Calculated properties

According to ωB97M-V//r2SCAN+rVV10, SiCl₄ on hydroxylated bixbyite Y₂O₃(111) with 3.1 bridging OH per nm² (coverage 0.52 per nm², reacted: split into SiCl3 (on O and Y) and Cl (on Y), 1 Si-Cl bond opened) (remark: not checked against measurements; other products may be lower) has a reactive adsorption energy from the gas (negative if exothermic) of -4.30 eV.
At the r2SCAN+rVV10 level, AlHMe2 adsorbed on Si(100)-(2×1), with one Cl on each dimer atom (coverage 0.85 per nm², reacted: split into AlCH4Cl (with Cl from the surface, on Cl) and CH3 (on Si), 1 Al-C bond opened) (remark: not checked against measurements; counts from the monomer, though the vapour can be largely dimers; other products may be lower) shows a reactive adsorption energy from the gas (negative if exothermic) of -1.43 eV.
According to ωB97M-V//r2SCAN+rVV10, CF adsorbate on a fluorinated m-HfO₂(1̄11) slab, 18.3 F atoms/nm² (coverage 0.76 per nm², reacted: CF2 (with F from the surface, on Hf)) (remark: not checked against measurements; the surface is metastable, as it has a lower form; other products may be lower) has a reactive adsorption energy from the gas (negative if exothermic) of -0.95 eV.
According to rev-vdW-DF2, ClF3 adsorbed on Mo(110), with half a layer of O in threefold hollows (2×1) (coverage 0.89 per nm², reacted: split into Cl (on Mo) and 3 × F (on Mo), 3 Cl-F bonds opened) (remark: not checked against measurements) has a reactive adsorption energy from the gas (negative if exothermic) of -11.11 eV.
According to rev-vdW-DF2//r2SCAN+rVV10, SiH₂Cl₂ on hydroxylated β-Ga₂O₃(010) carrying 5.8 on-top and 5.8 bridging OH groups per square nanometre (coverage 0.73 per nm², reacted: split into SiH2Cl (on O) and Cl (on Ga), 1 Si-Cl bond opened) (remark: not checked against measurements; other products may be lower) has a reactive adsorption energy from the gas (negative if exothermic) of -1.42 eV.
According to rev-vdW-DF2, XeF2 adsorbed on bare Ni(111) (coverage 1.20 per nm², reacted: split into Xe (unbound) and 2 × F (on Ni), 2 Xe-F bonds opened) (remark: the same calculation in r2SCAN+rVV10 missed its lab check) has a reactive adsorption energy from the gas (negative if exothermic) of -4.53 eV.
According to r2SCAN+rVV10, HI adsorbed on bare α-Al2O3(0001) (coverage 0.73 per nm², reacted: split into I (on Al) and H (on O), 1 I-H bond opened) (remark: not checked against measurements; other products may be lower) has a reactive adsorption energy from the gas (negative if exothermic) of -2.15 eV.
According to HSE06-D3//r2SCAN+rVV10, Si(OEt)4 adsorbed on bare amorphous InGaZnO4 (coverage 0.86 per nm², reacted: split into SiC6H15O3 (on O and Zn) and C2H5O (on Zn), 1 Si-O bond opened) (remark: not checked against measurements; one small patch, and a learned potential made the glass; other products may be lower) has a reactive adsorption energy from the gas (negative if exothermic) of -3.16 eV.
According to r2SCAN+rVV10, Pt(MeCp)Me3 adsorbed on bare TiN(111), ending in Ti (coverage 1.08 per nm², reacted: split into PtC7H10 (on Ti) and 2 × CH3 (on Ti), 4 Pt-C bonds opened) (remark: this method missed its lab check; the slab's magnetism is unchecked; the slab's magnetism is probably much exaggerated; other products may be lower) has a reactive adsorption energy from the gas (negative if exothermic) of -7.39 eV.
At the HSE06-D3//r2SCAN+rVV10 level, GaCl₃ on hydroxyl-covered wurtzite ZnO(0001), bridging OH density 5.6 nm⁻² (coverage 0.92 per nm², reacted: split into GaCl2 (on O and Zn) and Cl (on Zn), 1 Ga-Cl bond opened) (remark: not checked against measurements; the slab has an unscreened polarization field; counts from the monomer, though the vapour can be largely dimers; other products may be lower) shows a reactive adsorption energy from the gas (negative if exothermic) of -4.36 eV.
According to vdW-DF2, SiMe3(OMe) adsorbed on bare RuAl(110) (coverage 1.00 per nm², reacted: split into SiC3H9O (on Al and Ru) and CH3 (on Al and Ru), 1 C-O bond opened) (remark: the same calculation in r2SCAN+rVV10 missed its lab check; other products may be lower) has a reactive adsorption energy from the gas (negative if exothermic) of -1.55 eV.
According to ωB97M-V//r2SCAN+rVV10, NH₃ adsorbed on AlN(0001) with OH on 3/4 of the top Al atoms and H₂O on the remaining 1/4 (coverage 1.00 per nm², reacted: NH4 (with H from the surface, unbound)) (remark: not checked against measurements; the slab has an unscreened polarization field; the surface is metastable, as it has a lower form; other products may be lower) has a reactive adsorption energy from the gas (negative if exothermic) of -0.74 eV.